DFT results

Formula & Symmetry & System & Theory & Remark & Result \\
\hline
Zr4AlC2Sb (11-20) & P-6m2, No. 187 & 5.0 Å slab & SOGGA & - & density of states within about 0.2 eV of the Fermi level 0.657 states/eV per atom \\
WAs2 (0 1 0) & C2/m, No. 12 & 6.6 Å slab & r²SCAN & - & density of states within about 0.2 eV of the Fermi level 0.498 states/eV per atom \\
Rh3In & Pmmn, No. 59 & - & optB88-vdW & - & density of states within about 0.2 eV of the Fermi level 1.090 states/eV per atom \\
Mg5Sc3 (1 0 0) & I4/mmm, No. 139 & 10.0 Å slab & r²SCAN & - & density of states within about 0.2 eV of the Fermi level 1.079 states/eV per atom \\
VCrFeSi (1 1 0) & F-43m, No. 216 & 4.0 Å slab & PBEsol & doubtful & density of states within about 0.2 eV of the Fermi level 0.764 states/eV per atom; spin polarisation near the Fermi level -26.42 %; largest spin moment on one atom 2.039 μB \\
Cu2GeSSe2 & Imm2, No. 44 & - & HSE06 & - & density of states within about 0.2 eV of the Fermi level 0.057 states/eV per atom \\
MoRh4 (1 1 0) & I4/m, No. 87 & 8.5 Å slab & HSE06 & - & density of states within about 0.2 eV of the Fermi level 0.778 states/eV per atom \\
Y2Zr2N3 (0 0 1) & C2/m, No. 12 & 11.1 Å slab & PBEsol & - & density of states within about 0.2 eV of the Fermi level 0.691 states/eV per atom \\
BaCaZn (1 1 0) & P4/nmm, No. 129 & 8.1 Å slab & BEEF-vdW & - & density of states within about 0.2 eV of the Fermi level 1.072 states/eV per atom \\
MgLa2Zn (1 1 0) & P4/mmm, No. 123 & 5.3 Å slab & HSE06 & - & density of states within about 0.2 eV of the Fermi level 0.612 states/eV per atom \\
SrPd2Au4 & I4/mmm, No. 139 & - & r2SCAN-L & - & density of states within about 0.2 eV of the Fermi level 0.340 states/eV per atom \\
Sc5MnCu4 (1 1 0) & P4/mmm, No. 123 & 9.0 Å slab & EV93 & - & density of states within about 0.2 eV of the Fermi level 0.923 states/eV per atom; spin polarisation near the Fermi level -10.77 %; largest spin moment on one atom 2.952 μB \\
Sr2Au & Pnnm & (001) surface, 9.0 Å film & r²SCAN & - & density of states within about 0.2 eV of the Fermi level 0.679 states/eV per atom \\
BaAuNiSn2 (1 0 0) & P4/nmm, No. 129 & 7.0 Å slab & HISS+SOC & - & density of states within about 0.2 eV of the Fermi level 0.423 states/eV per atom \\
LaZn5Ga2 & Immm & (100) surface, 10.1 Å film & r2SCAN+D3(BJ)-ATM & doubtful & density of states within about 0.2 eV of the Fermi level 0.397 states/eV per atom \\
Ta5Fe (1 1 0) & P4/mmm, No. 123 & 9.0 Å slab & BEEF-vdW & - & density of states within about 0.2 eV of the Fermi level 1.054 states/eV per atom; spin polarisation near the Fermi level 1.85 %; largest spin moment on one atom 1.081 μB \\